Simulation summary

Calculations on Rb3NpPu3S8 [R-3m] with r2SCAN+rVV10 shifted to the HSE06 gap yield a theoretical absorption threshold measured from the band-gap energy of 0.24 eV, a direct absorption onset at α = 10 μm⁻¹ of 2.43 eV, an α_direct at λ = 589 nm of 2.7 per μm and a limiting efficiency of a 0.5-micrometre-thick solar cell based on the direct absorption spectrum of 18.3 %.

With r2SCAN+rVV10 shifted to the HSE06 gap, we obtain for C24H8O6 [P21/c] a theoretical absorption threshold measured from the band-gap energy of 0.02 eV, a direct absorption onset at α = 10 μm⁻¹ of 1.68 eV and a limiting efficiency of a 0.5-micrometre-thick solar cell based on the direct absorption spectrum of 24.6 %.

Calculations on Cs2AsH [Cmcm] with r2SCAN+rVV10 shifted to the HSE06 gap yield a theoretical absorption threshold measured from the band-gap energy of 0.58 eV, a direct absorption onset at α = 10 μm⁻¹ of 2.52 eV, an α_direct at λ = 589 nm of 0.23 per μm and a limiting efficiency of a 0.5-micrometre-thick solar cell based on the direct absorption spectrum of 13.5 %.

With r2SCAN shifted to the HSE06 gap, we obtain for Ac2NpPuN6 [P21/c] a theoretical absorption threshold measured from the band-gap energy of 0.09 eV, a direct absorption onset at α = 10 μm⁻¹ of 2.63 eV, an α_direct at λ = 589 nm of 4.3 per μm and a limiting efficiency of a 0.5-micrometre-thick solar cell based on the direct absorption spectrum of 21.2 %.

Calculations on LiAc2MoO6 [P21/c] with r2SCAN+U shifted to the HSE06 gap yield a theoretical absorption threshold measured from the band-gap energy of 0.25 eV, a direct absorption onset at α = 10 μm⁻¹ of 1.95 eV, an α_direct at λ = 589 nm of 4.6 per μm and a limiting efficiency of a 0.5-micrometre-thick solar cell based on the direct absorption spectrum of 14.1 %.

With r2SCAN+rVV10 shifted to the HSE06 gap, we obtain for NaNdSe2 [R-3m] (remark: 4f levels left out) a theoretical absorption threshold measured from the band-gap energy of 0.80 eV, a direct absorption onset at α = 10 μm⁻¹ of 3.37 eV, an α_direct at λ = 589 nm of 0.00 per μm and a limiting efficiency of a 0.5-micrometre-thick solar cell based on the direct absorption spectrum of 1.5 %.

Calculations on Na2SrNpBr8 [P2/m] with r2SCAN+rVV10 shifted to the HSE06 gap yield a theoretical absorption threshold measured from the band-gap energy of 0.05 eV, a direct absorption onset at α = 10 μm⁻¹ of 5.02 eV, an α_direct at λ = 589 nm of 0.00 per μm and a limiting efficiency of a 0.5-micrometre-thick solar cell based on the direct absorption spectrum of 12.8 %.

Calculations on SrCaPo2 [R-3m] with r2SCAN+rVV10 shifted to the HSE06 gap yield a theoretical absorption threshold measured from the band-gap energy of 0.35 eV, a direct absorption onset at α = 10 μm⁻¹ of 2.89 eV, an α_direct at λ = 589 nm of 0.00 per μm and a limiting efficiency of a 0.5-micrometre-thick solar cell based on the direct absorption spectrum of 10.7 %.

With r2SCAN+rVV10 shifted to the HSE06 gap, we obtain for SiSb2 [Pbam] a theoretical absorption threshold measured from the band-gap energy of 0.14 eV, a direct absorption onset at α = 10 μm⁻¹ of 1.73 eV, an α_direct at λ = 589 nm of 24 per μm and a limiting efficiency of a 0.5-micrometre-thick solar cell based on the direct absorption spectrum of 23.9 %.

With r2SCAN+rVV10 shifted to the HSE06 gap, we obtain for CaPb2P2 [P63/mmc] a theoretical absorption threshold measured from the band-gap energy of 0.68 eV, a direct absorption onset at α = 10 μm⁻¹ of 1.99 eV, an α_direct at λ = 589 nm of 14 per μm and a limiting efficiency of a 0.5-micrometre-thick solar cell based on the direct absorption spectrum of 10.6 %.

With r2SCAN shifted to the HSE06 gap, we obtain for AuScSnS3 [Cmcm] a theoretical absorption threshold measured from the band-gap energy of 0.72 eV, a direct absorption onset at α = 10 μm⁻¹ of 1.97 eV, an α_direct at λ = 589 nm of 27 per μm and a limiting efficiency of a 0.5-micrometre-thick solar cell based on the direct absorption spectrum of 13.8 %.

With r2SCAN+U+rVV10 shifted to the HSE06 gap, we obtain for TlIn2TiBr6 [P-1] a theoretical absorption threshold measured from the band-gap energy of 0.24 eV, a direct absorption onset at α = 10 μm⁻¹ of 3.56 eV, an α_direct at λ = 589 nm of 0.00 per μm and a limiting efficiency of a 0.5-micrometre-thick solar cell based on the direct absorption spectrum of 10.2 %.

Calculations on LiAg2CaBr6 [P-1] with r2SCAN+rVV10 shifted to the HSE06 gap yield a theoretical absorption threshold measured from the band-gap energy of 0.12 eV, a direct absorption onset at α = 10 μm⁻¹ of 0.49 eV, an α_direct at λ = 589 nm of 22 per μm and a limiting efficiency of a 0.5-micrometre-thick solar cell based on the direct absorption spectrum of 7.5 %.

With r2SCAN+rVV10 shifted to the HSE06 gap, we obtain for CaSn2S4 [Ama2] a theoretical absorption threshold measured from the band-gap energy of 0.46 eV, a direct absorption onset at α = 10 μm⁻¹ of 2.43 eV, an α_direct at λ = 589 nm of 0.00 per μm and a limiting efficiency of a 0.5-micrometre-thick solar cell based on the direct absorption spectrum of 11.7 %.

With r2SCAN+U shifted to the HSE06 gap, we obtain for Li4FeCrO6 [P1] a theoretical absorption threshold measured from the band-gap energy of 0.09 eV, a direct absorption onset at α = 10 μm⁻¹ of 2.43 eV, an α_direct at λ = 589 nm of 0.00 per μm and a limiting efficiency of a 0.5-micrometre-thick solar cell based on the direct absorption spectrum of 14.5 %.

Calculations on CdZnS2 [Cm] with r2SCAN shifted to the HSE06 gap yield a theoretical absorption threshold measured from the band-gap energy of 0.07 eV, a direct absorption onset at α = 10 μm⁻¹ of 3.80 eV, an α_direct at λ = 589 nm of 0.00 per μm and a limiting efficiency of a 0.5-micrometre-thick solar cell based on the direct absorption spectrum of 10.3 %.